Simulation summary

gaseous ZnH(iPr)⁺, doublet, cation of: hydrido(isopropyl)zinc
functional: ωB97X-D3(BJ)
Zn partial atomic charge (Hirshfeld): 0.64 e
Hirshfeld atomic charge of the terminal H on the Zn centre: -0.05 e
Hirshfeld charge on the isopropyl group: 0.41 e
Hirshfeld atomic spin population of zinc: 0.16
spin population (Hirshfeld) of the terminal hydrogen attached to the central zinc: 0.09
Hirshfeld spin population on the isopropyl ligand: 0.75

Al(GeH3)Cl2⁺ → Al(GeH3)Cl⁺ + Cl (gas phase)
functional: ωB97M-V//ωB97X-D3(BJ)
remark: not checked against measurements
ΔE_diss(0 K): 2.28 eV

Si0.5Ge0.5(100) slab with one Si-bound OH and one Ge-bound H per dimer, alternating between the two sides of the row, surface Si atom (bonded to Si and Ge, and to 2 O of the adsorbate; 1.3 Å below the adsorbate-free surface's top heavy atom) beside reacted H2O2 (split into O (on Si), OH (on Si) and H2O (with OH from the slab, with no bond to the surface)), coverage 0.82 per nm²
functional: r2SCAN+rVV10
remark: one random arrangement of the alloy; other products may be lower
d(Si–Si): 2.35 Å
interatomic distance between bonded Si and Ge atoms: 2.46 Å
shortest Si(surface)–O(adsorbate) bond length: 1.64 Å
length of the longest silicon–oxygen bond to the adsorbed species: 1.65 Å

amorphous Si3N4 surface with 4.3 NH2 nm⁻² and 4.3 NH nm⁻², reaction NH2* + aniline → NHPh* + NH3, 1.16 nm² cell, gas at 10 Pa
functional: transition-state theory on r2SCAN+rVV10
remark: this method missed its lab check on sticking probabilities; its edge-sharing tetrahedra may be unusually reactive; one patch of a glass that a learned potential made; the adsorbed and transition states count from slightly different forms of the surface; the slab has a lower form; with estimated vibrations
log10 of net reaction events per site per second at 150 °C, disregarding competing reactions: -13.2
log10 of net reaction events per site per second at 250 °C, disregarding competing reactions: -11.0
log10 of net reaction events per site per second at 350 °C, disregarding competing reactions: -9.4
log10 of net reaction events per site per second at 450 °C, disregarding competing reactions: -8.3

Ru adatom defect in free-standing monolayer WSe2 (2H phase)
functional: rev-vdW-DF2
equilibrium charge state at midgap: 0.00 e

dissociation step *Al(CH3)2 → *Al(CH3) + *CH3 on the (211) facet of Rh
functional: r2SCAN+rVV10//rev-vdW-DF2
remark: the same calculation in rev-vdW-DF2 missed its lab check; the slab's lower magnetic state isn't used
activation energy from the adsorbed reactant: 0.05 eV

reaction in which OH⁻, accompanied by N(CH3)4⁺, splits the Si–N bond of the silicon nitride model fragment SiF3-NHSiH3 in an aqueous medium, 3 further explicit waters, etchant at 1 mol/L, its parts already together, associative path
functional: ωB97M-V/SMD//B3LYP-D4
remark: this method missed its lab check; ωB97M-V's Si-N barriers are far below those from measured etch rates
in vacuo electronic energy contribution to the free energy of activation at 25 °C: 20.7 kJ mol⁻¹
continuum solvation contribution to the Gibbs energy of activation at 25 °C: 51.4 kJ mol⁻¹
contribution of the zero-point energy change to the free energy of activation at 25 °C: -10.5 kJ mol⁻¹
finite-temperature enthalpy correction to the Gibbs free energy barrier (without ZPVE) at 25 °C: -3.2 kJ mol⁻¹
−TΔS‡ at 25 °C: 4.9 kJ mol⁻¹

dried a-SiO2 with strained, exposed Si sites and 1.4 free OH/nm², reaction MoCl5 → MoCl4* + Cl* at a full inhibitor layer of aniline (bound by aniline → C6H6N* + H*; 1.4 per nm²), 1.45 nm² cell
functional: HSE06-D3(BJ)//r2SCAN+rVV10
remark: not checked against measurements; its electronic state is in doubt; one patch of a glass that a learned potential made; the slab has a lower form
transition-state level, with the zero of energy at the separated reactants: 0.43 eV
reaction barrier from the adsorbed state: 1.52 eV

bare C54-phase TiSi2(001), surface Ti atom (bonded to H and 8 Si, and to C of the adsorbate; level with the adsorbate-free surface's top heavy atom) beside reacted Pt(MeCp)Me3 (split into C3H9Pt (on Si and Ti) and C6H7 (on Ti)), coverage 0.64 per nm²
functional: RPBE ΔSCF on r2SCAN+rVV10 geometries
remark: its lab check passed, but had no case like this; the thin slab distorts; the surface is metastable, as it has a lower form; its calibration, in a metal, may not carry over; other products may be lower
titanium 2p3/2 electron binding energy below the Fermi level after calibration against a single experimental peak: 454.08 eV

Cl substituting for Al at the Σ3 (112)[1-10] symmetric tilt grain boundary in NiAl with the CsCl structure, substituting on the most open Al site, one solute atom per 0.80 nm²
functional: r2SCAN
remark: not checked against measurements
impurity segregation energy with respect to a substitutional lattice site in bulk NiAl (negative if bound): -0.56 eV

B-Nb2O5 in C2/c, interstitial Ta
functional: DD-RSH-CAM
remark: the guest may have taken a host atom's site; this charge state isn't settled
nearest-neighbour Ta–O distance, charge state +5: 1.92 Å
nearest-neighbour Ta–O distance, charge state +3: 1.81 Å
nearest-neighbour Ta–O distance, charge state +2: 1.82 Å
nearest-neighbour Ta–O distance, charge state +1: 1.82 Å

B3-type GaN with cation-site occupancies of 4.17% Ca and 2.08% Ta, stress-free, one quasi-random Ga45Ca2TaN48 cell
functional: HSE06 on r2SCAN+rVV10 geometries
remark: not checked against measurements
VBO vs. wurtzite phase, anion-site alignment: 0.42 eV
ΔEc relative to wurtzite (anion-aligned): -0.19 eV